Calculated properties

Calculations on the v_O^{×} defect (1-fold site) in SrFeCr2O8 (P-3m1) (36-site supercell) with DFT (PBEsol) yield a density of states within about 0.4 eV of the Fermi energy of 0.353 states/eV per atom, a spin polarisation near the Fermi level of -64.33 %, a net spin magnetic moment per cell of 12 μ_B and a maximum spin magnetic moment on a single atom of 3.177 μ_B.

With DFT (PBEsol), we obtain for Y6GaTe5 (C2/m) a density of states within about 0.4 eV of the Fermi energy of 0.436 states/eV per atom, a VRH shear modulus G of 34.07 GPa, a VRH-averaged elastic modulus E of 86.85 GPa, an isotropic Poisson ratio (VRH) of 0.275, a longitudinal wave velocity of the polycrystalline aggregate of 4.209 km/s and a transverse elastic wave velocity in the polycrystal of 2.346 km/s.

With DFT (PBEsol), we obtain for B substituting for C (site 2 of 2) in Ti4AgC3 (P63/mmc) (5.56% B) a density of states within about 0.4 eV of the Fermi energy of 0.472 states/eV per atom.

With DFT (PBEsol), we obtain for Au substituting for Ir in IrCoPt (I4mm) (1 in 18) a density of states within about 0.4 eV of the Fermi energy of 1.234 states/eV per atom, a spin polarisation near the Fermi level of -1.96 % and a maximum spin magnetic moment on a single atom of 1.672 μ_B.

Calculations on Y5Si3 (P63/mcm) with HSE03 yield a density of states within about 0.4 eV of the Fermi energy of 0.487 states/eV per atom.

With r2SCAN+rVV10, we obtain for the Pt_Pd defect in Y2PdAs2 (P63mc) (1 out of 8) (remark: doubtful) a density of states within about 0.4 eV of the Fermi energy of 0.180 states/eV per atom.

With DFT (LDA), we obtain for the Cl_S defect (site 3 of 6) in Ge3Bi2S6 (Cm) (1 out of 18) a density of states within about 0.4 eV of the Fermi energy of 0.218 states/eV per atom.

With HISS, we obtain for SrLaCoH6 (F-43m) a density of states within about 0.4 eV of the Fermi energy of 0.002 states/eV per atom and a maximum spin magnetic moment on a single atom of 1.673 μ_B.

With HISS, we obtain for the Ag_i^{×} defect in SrAg6Zn6 (C2/m) (26-site supercell) a density of states within about 0.4 eV of the Fermi energy of 0.248 states/eV per atom.

With DFT (PBEsol), we obtain for EuZn2Sn2 (P4/nmm) a density of states within about 0.4 eV of the Fermi energy of 0.994 states/eV per atom, a spin polarisation near the Fermi level of 77.45 % and a maximum spin magnetic moment on a single atom of 6.882 μ_B.

Calculations on the Ru_Ir defect in ZrIrP (P31m) (1 out of 9) with DFT (PBEsol) yield a density of states within about 0.4 eV of the Fermi energy of 0.537 states/eV per atom.

Calculations on SrLaCu2As2 (P-3m1) with HISS yield a density of states within about 0.4 eV of the Fermi energy of 0.271 states/eV per atom.